r²SCAN+rVV10//rev-vdW-DF2 predicts that the reaction Pt(CH2CHCH2)* + O* → Pt* + CH2CH(CH2)O* on Pt(111) (remark: the same calculation in rev-vdW-DF2 missed its lab check; the saddle has no imaginary mode on a rigid slab; the saddle is only one stage's, and another may be higher; the barrier may be too low, as DFT didn't follow the whole path; DFT didn't follow the whole path) has an activation barrier from the separately adsorbed reactants of 2.16 eV.